crystal  symmetry  case  theory  remark  quadrupole coupling constant (QCC) eQV_zz/h for sulfur-33 [MHz]  Voronoi spin population of the atom [electrons]
diamond cubic Si  Fd-3m  B on Si's site next to S on Si's site, charge 0, spin 1/2, about C3v symmetry, nucleus: S with 3 Si at 2.32 to 2.33 Å, part of the defect, 3.06 Å from the atom with the most spin  DD-PBE0 on HSE06 geometries  probably depends on the cell's size  19.9  0.027